Calculations on lime (CaO) with DFT-HSE06 yield a calculated bandgap energy of 5.3 eV. As measured, it has a band gap of 6.9 eV (direct, optical).
Calculations on MnCu<sub>4</sub>In (space group P6<sub>3</sub>mc) with DFT-r2SCAN yield a calculated bandgap energy of 0.0 eV.
With r2SCANh, we obtain for ordered In<sub>0.25</sub>Al<sub>0.75</sub>N (space group Cm) a calculated bandgap energy of 3.5 eV.
Calculations on RbO<sub>3</sub> (space group P2<sub>1</sub>/c) with HSEsol yield a calculated bandgap energy of 3.2 eV.